First-principles data

## cubic Y2O3 in Ia-3, interstitial H next to interstitial O, charge +1, atom: Y with 7 O at 2.23 to 2.37 Å and 1 H at 2.35 Å, 2.3 Å from the defect
HSE06 ΔSCF on r2SCAN geometries results
remark: such values missed their lab check, which had only other elements
Y 3d core-level shift relative to the same site in the perfect crystal: 0.52 eV
Y 3d XPS chemical shift vs. the mean of all yttrium sites in the defect-free crystal: 0.49 eV